5-cation-layer unsupported (011) slab of polar Pmn2_1 HfO2, hkl in the 3.4 × 5.1 × 3.8 Å cell setting, NH-for-O substitution at 2 per 43 Å² on each face by r2SCAN+rVV10 (remark: not checked against measurements; it may have no barrier to the lower form; only metastable) → mean bond length of N bound to 3 cations (at the polarization's negative face) 2.11 Å, mean Bader charge of N bound to 3 cations (at the polarization's negative face) -1.68 e, mean bond length of NH2 bound to 2 cations (at the polarization's negative face) 2.26 Å, mean Bader charge of NH2 bound to 2 cations (at the polarization's negative face) -0.61 e, mean bond length of O bound to 2 cations (at the polarization's negative face) 1.96 Å, mean Bader charge of O bound to 2 cations (at the polarization's negative face) -1.24 e